Computed values

## non-crystalline In–Ga–Zn oxide with [In]:[Ga]:[Zn] = 1:4:1, O atom (bonded to 3 Ga and 1 Zn; 3.56 Å from the defect) at an O vacancy holding two H (charge +2; as one H on metal and a hydroxyl; the missing O was bonded to 3 Ga and 1 Zn; nearest metals Ga at 1.8 Å, Ga at 2.0 Å, Ga at 2.4 Å, Zn at 2.7 Å and Ga at 3.5 Å)
LAK on r2SCAN geometries results
remark: such values missed their lab check; a learned potential made the glass
C_Q(¹⁷O): -2.41 MHz

## a single Al adatom on Rh(111) under 3% of biaxial tension
transition-state theory on PBEsol results
remark: not checked against measurements
rate constant k_hop(25 °C) per path, easiest direction: 3.1e+08 s⁻¹
rate constant k_hop(100 °C) per path, easiest direction: 2.1e+09 s⁻¹
rate constant k_hop(250 °C) per path, easiest direction: 1.9e+10 s⁻¹
rate constant k_hop(400 °C) per path, easiest direction: 6.4e+10 s⁻¹